Within r2SCAN+rVV10, a shorted capacitor of polar (Pca21) Hf0.5Zr0.5O2 (001) between Mo(110) electrodes (8 cation planes thick, ordered alloy, bcc Mo strained to fit the film, abrupt single-domain model, polarization counted from cubic fluorite, with La in place of all the outermost cations and 1/2 O removed for each outermost cation at its top interface, polarized toward the top interface, at the interface that the polarization points away from) (remark: not checked against measurements) is found to have an areal density of contacts from the film's Zr to the electrode's Mo of 13.9 per nm², a shortest length of contacts from the film's Zr to the electrode's Mo of 2.95 Å and a mean length of contacts from the film's Zr to the electrode's Mo of 3.40 Å.
Within transition-state theory on HSE06-D3(BJ)//r2SCAN+rVV10, TiBr4 adsorbed on non-crystalline SiO2 with 4.1 surface OH groups per square nanometer (1.45 nm² cell, gas at 10 Pa) (remark: not checked against measurements; one patch of a glass that a learned potential made; the reference surface relaxed to a lower form; the slab has a lower form) is found to have a log10 of the equilibrium fractional coverage by the intact molecule, ignoring reactions (250 °C) of -5.9.
Within PBE0-D3(BJ)//ωB97X-D3(BJ), the gas-phase protolysis Si(CH3)3(N(CH3)2) + HCOOH → Si(CH3)2(N(CH3)2)(OCHO) + CH4 is found to have a reaction enthalpy at 298 K of -112.8 kJ/mol.
The etch step *AlF3 + HCl(g) → *AlF3-Cl + H (on 1 O) (HCl splitting its H-Cl bond) on fluorinated α-Al2O3(0001), with 15.3 bridging F per nm² (1.37 nm² cell) was studied in ωB97M-V//r2SCAN+rVV10 (remark: not checked against measurements; a surface atom is also pulled from its site; the reacting atom has left the lattice), where its reaction energy (from the separated reactants to the product) equals 0.52 eV.
The 11 O atoms (those within 4 Å of the defect) at interstitial H (charge -1; as H on metal; nearest metals In at 1.8 Å, Ga at 3.0 Å, Ga at 3.0 Å, In at 3.0 Å and Zn at 3.1 Å) in InGaZnO4 in a low-density amorphous state at 4.75 g/cm³ was studied in r²SCAN (remark: not checked against measurements; a learned potential made the glass; usually not the lowest form at this charge; without the cell's charged background, about 0.2 eV higher per unit of positive charge), where its mean initial-state O 1s binding-energy shift (relative to the same atoms without the defect) equals -0.23 eV.
An O vacancy (charge +1; the missing O was bonded to 1 Ga and 3 Zn; nearest metals Ga at 1.5 Å, Zn at 1.9 Å, Zn at 2.2 Å, Zn at 2.3 Å and Zn at 3.4 Å) in non-crystalline Ga-Zn oxide of metal composition Ga:Zn = 1:5 was studied in LAK on r2SCAN geometries (remark: not checked against measurements; a learned potential made the glass; this form is never the stable one in HSE06), where its standard deviation of the whole ESR pattern from In, Ga and H hyperfine splittings equals 42.9 mT, its standard deviation of the whole ESR pattern from In, Ga and H hyperfine splittings (without the nucleus that adds most) equals 0.3 mT and its participation ratio of the spin (as a share of a cell of about 150 atoms) equals 0.058.
Within optB88-vdW on rev-vdW-DF2 geometries, an ordered monolayer of the thiol C11H24OS (R-SH → RS* + ½ H2, R = 11-hydroxyundecyl) on W(110) (clean surface) (4.04 molecules per nm², 2 per cell) (remark: not checked against measurements) is found to have a reaction energy per molecule (from the uncoated surface and the gas, negative if favourable) of -3.63 eV.
Chlorotrimethylsilane adsorbed on bare (111) face of copper (0.88 nm² cell) was studied in transition-state theory on r2SCAN+rVV10, where its Arrhenius activation energy of molecular desorption (250 °C) equals 0.48 eV, its log10 of the prefactor of molecular desorption in s⁻¹ (250 °C) equals 15.6, its log10 of the rate constant of molecular desorption in s⁻¹ (150 °C) equals 9.8, its log10 of the rate constant of molecular desorption in s⁻¹ (250 °C) equals 10.9, its log10 of the rate constant of molecular desorption in s⁻¹ (350 °C) equals 11.7 and its log10 of the rate constant of molecular desorption in s⁻¹ (450 °C) equals 12.2.